First-principles data

ZrPd7As2 (zirconium palladium arsenide) [I4/mmm, No. 139]
functional: r2SCAN
real part of the relative permittivity at 633 nm: 1.5
imaginary permittivity ε″ at 633 nm: 30